| formula | space group | theory | remark | mixing energy relative to BP and BAs in the P63mc structure [meV per atom] |
|---|---|---|---|---|
| B4As3P | P63mc | DFT-HSE06 | - | 6.083 |
| B8As3P5 | Cm | DFT-HSE06 | - | 10.43 |
| B2AsP | Pmc2_1 | r²SCAN+D4 | doubtful: it includes the strain energy of another functional's geometry | 7.848 |